crystal  space group  case  method  remark  result
Ta2NbRu2Cu  P4mm, No. 99  (1 1 0)-oriented surface, 6.4 Å film  HSE12s  -  density of states N(E) averaged over approximately EF ± 0.2 eV 0.485 states/eV per atom
Pd7In  I4/mmm, No. 139  -  r2SCAN-L  -  calculated bandgap energy 0.0 eV
YAB (YAl3B4O12)  R32, No. 155  germanium substitutional on boron (Ge_B) (site 1 of 2), 1 in 8  MVS  doubtful: differences from other cells or methods may come from unequal k-meshes, smearings or other settings  highest spin magnetic moment among all atomic sites 0.365 Bohr magnetons
BaHfS3  Cmmm, No. 65  niobium substitutional on hafnium (Nb_Hf), 1 in 6  PBEsol  doubtful  ΔE_sub 2.1 eV
Mn2Co2SiGe  P-6m2  -  PBEsol  -  lattice constant a 3.979 Å; lattice parameter c 4.980 Å; calculated density 7.987 g/cm³; avg. NN distance rNN 2.347 Å; minimum distance between any two atoms 2.297 Å
Rb3AlF6  I4/m, No. 87  neutral rubidium vacancy defect (Vac_Rb) (8-fold site), 30-atom cell, from the pure elements  PBEsol  -  formation energy E_f 6.2 eV
CuBS2  I-42d  Rh substituting for Cu, 1 in 8  HSE06  -  calculated HOMO-LUMO energy gap ΔEHL 1.158 eV
Sc6As3PS2  C2/m, No. 12  neutral sulfur-on-arsenic antisite (S_As) (site 1 of 2), 36-atom cell, from the pure elements  PET-MAD-S 1.6 (machine-learned potential)  -  formation energy E_f -1.1 eV
Ir3PtGa4  P4/mmm, No. 123  neutral gallium vacancy defect (Vac_Ga) (14-fold site), 32-atom cell, from the pure elements  PET-OMAD-S (machine-learned potential)  -  formation energy E_f 1.7 eV
BaCaLa  P4/nmm  (100) surface, 5.9 Å film  r2SCAN+SOC  -  surface energy γ 0.5 J m-2
ordered SnGe0.5Si1.5N4  C2/m, No. 12  gallium substitutional on germanium (Ga_Ge), 1 in 4  LDA  -  calculated widest band gap in the vicinity of the Fermi level 1.347 eV; calculated HOMO-LUMO energy gap ΔEHL 0.000 eV
BaZnCl4  Pbcn  (001) surface, 6.8 Å film  HSE12  -  calculated bandgap energy 6.7 eV
BaSr  Fd-3m  (001) surface, 9.6 Å film  r2SCAN  -  avg. NN distance rNN 4.241 Å; extent of the slab's atomic coordinates along the surface normal 7.598 Å; minimum distance between any two atoms 4.154 Å
Mg4Zn3  P63/m, No. 176  (0001)-oriented surface, 4.6 Å film  r2SCAN  -  avg. NN distance rNN 2.794 Å; extent of the slab's atomic coordinates along the surface normal 2.598 Å; minimum distance between any two atoms 2.737 Å
Zr4SnS8  R-3m  neutral Zr interstitial, 26-atom cell  r2SCAN  -  maximum host-atom displacement 0.345 Å
TaS2  R-3m, No. 166  oxygen substitutional on sulfur (O_S), 3.12% O  rVV10  doubtful: a reported test of magnetic order or of stability may not show what is said of it  density of states N(E) averaged over approximately EF ± 0.4 eV 0.377 states/eV per atom
Ca2PdIn  P4/mmm, No. 123  lead substitutional on indium (Pb_In), 1 in 8  mBEEF  doubtful: it includes the strain energy of another functional's geometry  ΔE_sub -0.2 eV
NaHF2  Pnnm, No. 58  neutral hydrogen vacancy defect (Vac_H), 32-atom cell  HSE06  -  calculated widest band gap in the vicinity of the Fermi level 4.634 eV; calculated HOMO-LUMO energy gap ΔEHL 4.570 eV; net spin magnetic moment per cell 1 Bohr magnetons; highest spin magnetic moment among all atomic sites 0.465 Bohr magnetons
cubic SrTiO3  Pm-3m, No. 221  iridium substitutional on titanium (Ir_Ti), 1 in 8  vdW-DF-cx  doubtful: it includes the strain energy of another functional's geometry  ΔE_sub 8.0 eV
Pb3Sn2SeTe4  Imm2, No. 44  (1 0 0)-oriented surface, 8.9 Å film  CHGNet 0.3.0 (machine-learned potential)  -  surface energy γ 0.1 J m-2
SbFeO2F2  C2/c, No. 15  hafnium substitutional on antimony (Hf_Sb), 1 in 6  AM05  -  calculated widest band gap in the vicinity of the Fermi level 0.644 eV; calculated HOMO-LUMO energy gap ΔEHL 0.000 eV
Hf2Zr2TiN5  I4mm  neutral Zr-on-Hf antisite (site 1 of 2), 50-atom cell  r2SCAN  -  mean outward displacement of first-shell atoms from the defect site 0.044 Å; maximum host-atom displacement 0.055 Å
CrIr2Rh  Ama2, No. 40  -  r2SCAN  -  atomic volume 14 A^3/atom
Ca2PtPdSn4  Amm2  neutral Pd vacancy, 32-atom cell  PBEsol  -  density of states N(E) averaged over approximately EF ± 0.4 eV 0.372 states/eV per atom
ScZr2Zn6  P6/mmm, No. 191  (10-10)-oriented surface, 6.4 Å film  r2SCAN  -  avg. NN distance rNN 2.633 Å; extent of the slab's atomic coordinates along the surface normal 4.458 Å; minimum distance between any two atoms 2.505 Å
A15 Nb3Te  -  chlorine substitutional on tellurium (Cl_Te), 1 in 16  PBEsol  -  density of states N(E) averaged over approximately EF ± 0.4 eV 0.534 states/eV per atom
NbV2Ru6Zn3  Immm, No. 71  -  r2SCAN  -  calculated density 10.10 g/cm³; avg. NN distance rNN 2.579 Å; lattice constant a 4.263 Å; length of lattice vector b 6.025 Å; lattice parameter c 12.78 Å; average distance from Nb to its 8 nearest neighbors 2.659 Å
LaAu2ZnAl  I-4m2, No. 119  -  r2SCAN  -  atomic volume 21 A^3/atom
Mg2PtAg2Pd  Pm, No. 6  -  AM05  -  calculated bandgap energy 0.0 eV
ordered NiTe0.5Se1.5  C2/m, No. 12  -  rev-vdW-DF2  -  density of states N(E) averaged over approximately EF ± 0.4 eV 0.533 states/eV per atom
BaCF  C2/m  As substituting for C, 1 in 8  r2SCAN  -  calculated widest band gap in the vicinity of the Fermi level 1.874 eV; calculated HOMO-LUMO energy gap ΔEHL 0.093 eV
rock-salt ScS  -  gallium substitutional on scandium (Ga_Sc), 1 in 16  TASK  -  density of states N(E) averaged over approximately EF ± 0.4 eV 0.462 states/eV per atom